RPBE ΔSCF on r2SCAN+rVV10 geometries gives a surface Mo atom (bonded to O and 10 Mo, and to O of the adsorbate; 1.1 Å below the adsorbate-free surface's top heavy atom; one of 3 alike) beside reacted Ti(OiPr)4 (split into C9H21O3Ti (on Mo and O) and C3H7O (on Mo)) on Mo(110) slab with a p(2×1) array of O adatoms in threefold-coordinated hollows (½ monolayer) (coverage 0.55 per nm²) (remark: its lab check passed, but had no case like this; other products may be lower) a Mo 3d5/2 core-level binding energy relative to E<sub>F</sub> (calibrated against one experimental peak) of 228.16 eV and a Mo 3d5/2 chemical shift referenced to the substrate's own Mo 3d5/2 line of 0.26 eV.